DFT results

compound & symmetry & system & method & remark & result \\
\hline
PdAu$_{3}$ (10-10) surface & P6$_{3}$/mmc & d$_{slab}$ = 9.8 Å & r2SCAN+SOC & - & work function φ 5.28 eV \\
Ti2CuAl4 & R3m & (11-20) surface, 5.6 Å film & HSE12 & doubtful: it includes the strain energy of another functional's geometry & surface energy 1.35 J/m2 \\
SrPbSn2O6 & I-42m & - & optB88-vdW & - & direction-averaged hole mass m$_{h}$ (harmonic mean) 1.536 m0; frequency of the highest optical mode at Γ in the computed cell 684.6 cm⁻¹ \\
NbO & Pm-3m & S substituting for O, 1 in 12 & r2SCAN & - & substitution energy E$_{sub}$ 4.19 eV \\
ZrSn4Se10 & P-3m1 & neutral Se vacancy (site 4 of 5), 45-atom cell, from the pure elements & HSE06+D3(BJ) & doubtful: it includes the strain energy of another functional's geometry & defect formation energy 1.64 eV \\
BaAl$_{2}$Te$_{4}$ (101) surface & P4/nbm & d$_{slab}$ = 5.2 Å & WC & - & ionization energy 4.85 eV \\
U$_{2}$SbN$_{2}$ & I4/mmm & - & PBEsol+SOC & - & DOS within ~0.2 eV of E$_{F}$ 1.684 states/eV per atom; highest spin moment of any atom 1.179 Bohr magnetons; magnitude of the largest atomic orbital magnetic moment 1.503 Bohr magnetons \\
PbSe$_{2}$ (lead diselenide) & I4/mcm & - & r2SCAN & - & V/N 27.3 Å3/atom \\
K2HgTe2 & C2/m & - & r2SCAN & - & conduction-band effective mass 0.32 m0 \\
Sn2GeSi2 & P1 & As substituting for Si (site 2 of 4), 1 in 12 & HSE06 & - & calculated largest E$_{g}$ near the Fermi energy 0.594 eV; calculated HOMO-LUMO energy gap ΔE$_{HL}$ 0.000 eV \\
Ti$_{7}$Al & Fm-3m & neutral vacancy on the Al sublattice (VAl), calculated in a cell of 32 atoms & BEEF-vdW & - & DOS within ~0.4 eV of E$_{F}$ 1.614 states/eV per atom \\
La3RhZn3SnGe & P-6 & - & MS-PBEl & - & DOS within ~0.4 eV of E$_{F}$ 0.424 states/eV per atom \\
Hf$_{4}$Nb$_{2}$Al$_{3}$C$_{3}$ & C2/c & In replacing Al (InAl) (site 2 of 2), 1 out of 6 & PET-OMAD-S (machine-learned potential) & - & substitution energy E$_{sub}$ 0.09 eV \\
Sr2TeBr2 & R-3m & - & HSE06+D3 & - & a 4.648 Å; c lattice constant 30.21 Å; density 4.079 g/cm³; average distance from each atom to its closest neighbor 3.120 Å; mean interlayer spacing ⟨d⟩ 10.07 Å \\
Ga$_{3}$AlP$_{3}$Sb & R3m & neutral vacancy on the Sb sublattice (VSb), calculated in a cell of 32 atoms & PBEsol & doubtful & net μ$_{spin}$ per cell 1 Bohr magnetons; highest spin moment of any atom 0.116 Bohr magnetons \\
Ir$_{3}$PtAl$_{4}$ & P4/mmm & neutral vacancy on the Ir sublattice (VIr) (next to 8 Al, 5 Ir and 1 Pt), calculated in a cell of 32 atoms & r2SCAN & - & mean radial displacement of the defect's first coordination shell (positive outward) -0.050 Å; largest atomic shift in the host crystal 0.239 Å \\